Calculated properties

Cs6TaNbPo8 in No. 215; hybrid DFT (HSE06) (remark: doubtful: it includes the strain energy of another functional's geometry); energy of mixing from Cs3TaPo4 and Cs3NbPo4 in the I-43m structure: -0.009 meV/atom